DFT results

| crystal | space group | system | theory | remark | result |
|---|---|---|---|---|---|
| La–Y co-doped polar o-phase HfO$_2$ (Pca2_1) with La on 6.25% and Y on 6.25% of cation sites, compensated by vacancies on 3.12% of O sites | - | stress-free, one quasi-random Hf28La2Y2O62 cell | r2SCAN+rVV10 | - | mean static permittivity (at fixed strain) 23.1; static permittivity along the long axis a (at fixed strain) 19.8; static permittivity along b (at fixed strain) 23.1; static permittivity along the polar axis c (at fixed strain) 26.5 |
| elementary step C$_2$H$_5$* + O* → CH$_3$CH* + OH* on Pt(111) | - | - | harmonic transition-state theory on RPBE//rev-vdW-DF2 | - | log10 of the forward rate constant in s⁻¹ (200 °C, per site at unit coverages) -0.3; log10 of the forward rate constant in s⁻¹ (300 °C, per site at unit coverages) 1.9; log10 of the forward rate constant in s⁻¹ (400 °C, per site at unit coverages) 3.5; log10 of the backward rate constant in s⁻¹ (300 °C, per site at unit coverages) 2.8 |
| the fcc Rh(111) / 2 atomic planes of bcc Ta(110) / fcc Rh(111) junction | - | listed from the bottom up, matched at 11:9:11 surface cells, strained by up to 0.4%, each crystal's close-packed rows turned from the last one's by 5° then 5°, the two leads aligned | DFT (r2SCAN) | this method missed its lab check; an idealized interface; it has moments that may be an artifact | work of adhesion (between the Ta and the upper Rh) 5.69 J/m² |
| TiN(100) (bare) versus OH-terminated a-Al$_2$O$_3$ at 7.2 per nm² | - | initial uptake of tetrakis(dimethylamido)molybdenum after the inhibitor bis(dimethylamino)dimethylsilane (100 Pa; a layer with a one-molecule gap in each cell wherever it stays), precursor at 10 Pa | transition-state theory on r2SCAN+rVV10 (no better than guessing on published processes) | this method missed its lab check on sticking probabilities; first steps on ideal surfaces, not a film's selectivity; one patch of a glass that a learned potential made; the slab has a lower form; this approach missed its lab check on selectivity; uptake on TiN(100) may be too high | log10 of the uptake rate on TiN(100) over that on Al2O3 (150 °C) 0.3 |
| In$_2$O$_3$ (amorphous) | - | O atom (neighbours In at 2.12 Å (which has 6 O), In at 2.19 Å (6 O), In at 2.22 Å (6 O), In at 2.30 Å (6 O); 2.67 Å from the defect) at interstitial H (charge -1; as H on metal; nearest metals In at 1.8 Å, In at 2.0 Å, In at 2.2 Å, In at 3.0 Å and In at 3.4 Å) | DFT (r2SCAN) | not checked against measurements; a learned potential made the glass; usually not the lowest form at this charge; includes a lasting rearrangement of the glass; without the cell's charged background, about 0.2 eV higher per unit of positive charge; with the core hole its sign may differ | initial-state O 1s binding-energy shift (relative to its element's mean in the defect-free film) -0.05 eV; initial-state O 1s binding-energy shift (relative to the same atom without the defect) -0.35 eV |
| m-Hf$_{0.5}$Zr$_{0.5}$O$_2$ (010) slab in vacuum (P21/c, 6 cation layers) | - | Hf and Zr in alternate planes, with 1 NH3 taken up on each face per 27 Å² cell | one-shot HSE06 on r2SCAN+rVV10 orbitals and geometries | not checked against measurements; sensitive to the arrangement of H; the k-mesh can miss a band edge | ionisation energy (face with the higher vacuum level) 6.97 eV; ionisation energy (face with the lower vacuum level) 6.93 eV; electron affinity (face with the higher vacuum level) 1.78 eV; electron affinity (face with the lower vacuum level) 1.74 eV; calculated band gap (counting any surface states) 5.18 eV |
| one Ne atom on free-standing monolayer 1H-WS2 with one S vacancy in the upper face | - | - | RPBE-D3(0) on r2SCAN+rVV10 geometries | r2SCAN+rVV10 missed its lab check on the few such cases measured | adsorption energy (in its physisorption well on the upper side, negative if bound) -0.067 eV |
| InGaZnO$_4$ in a low-density amorphous state at 4.75 g/cm³ | - | O atom (bonded to 2 Ga and 1 Zn; 2.83 Å from the defect) at an O vacancy holding one H (charge +1; as H on metal; the missing O was bonded to 2 In and 1 Ga; nearest metals Ga at 1.7 Å, In at 2.0 Å, In at 2.4 Å, Ga at 3.3 Å and Zn at 3.8 Å) | DFT (r2SCAN) | such values missed their lab check; a learned potential made the glass; the sign means little, as η is near 1 | quadrupole coupling C_Q of ¹⁷O -4.76 MHz; field-gradient asymmetry η 0.93 |
| gas-phase electron-impact dissociative ionization e + SF$_4$Cl → SF$_4$⁺ + Cl + 2e | - | - | ωB97M-V//ωB97X-D3(BJ) | not checked against measurements | thermochemical threshold energy at 0 K 11.90 eV |
| the Σ3 (111)[1-10] symmetric tilt grain boundary in fluorite NiSi2 | - | - | DFT (r2SCAN) | not checked against measurements | grain boundary energy 0.639 J/m²; excess volume per area 0.82 Å |
| tetragonal Au$_2$Be | I4/mmm | r2SCAN structure | LAK | - | product ρλ of resistivity and mean free path (constant mean free path, along a) 8.70 ×10⁻¹⁶ Ω m²; product ρλ of resistivity and mean free path (constant mean free path, along c) 8.82 ×10⁻¹⁶ Ω m²; product ρλ of resistivity and mean free path (constant mean free path, from the conductivity's mean over directions) 8.74 ×10⁻¹⁶ Ω m² |
| pair of neutral Li and Os atoms in vacuum | - | lowest electronic state found, head-on collision, by centre-of-mass energy | scalar-relativistic CCSD(T) | not checked against measurements; lacks spin-orbit coupling, which matters here | distance of closest approach (at 1 eV) 1.618 Å; distance of closest approach (at 3 eV) 1.468 Å; distance of closest approach (at 10 eV) 1.218 Å; distance of closest approach (at 30 eV) 0.980 Å; distance of closest approach (at 100 eV) 0.738 Å |